hybrid DFT (HSE06) run on wurtzite ZnO, N substituting for O complexed with N substituting for O (NO–NO), charge +1, spin 1/2, about C1 symmetry, nucleus: Zn with 2 O at 1.98 to 2.00 Å, 1 N at 2.10 Å and 1 Zn at 2.57 Å, 2.81 Å from the atom with the most spin (remark: this charge is never the stable one) finished: zinc-67 nuclear quadrupole coupling constant (NQCC) = 22.7 MHz, EFG asymmetry (Vxx − Vyy)/Vzz = 0.41, spin density integrated over the atom's Voronoi cell = 0.033 electrons, spin-up minus spin-down s occupation in the atom's PAW sphere = 0.003 electrons, p-projected spin magnetization within the atom's PAW sphere = 0.022 electrons, d-orbital spin population in the atom's PAW sphere = 0.004 electrons
DD-PBE0 on HSE06 geometries run on diamond cubic Si in Fd-3m, Ge on Si's site next to Zn on Si's site, charge 0, spin 1, about Cs symmetry, nucleus: Zn with 3 Si at 2.33 to 2.44 Å and 1 Ge at 2.50 Å, part of the defect, 2.5 Å from the atom with the most spin (remark: the ground state is unsure) finished: zinc-67 nuclear quadrupole coupling constant (NQCC) = -29.5 MHz, spin density integrated over the atom's Voronoi cell = 0.211 electrons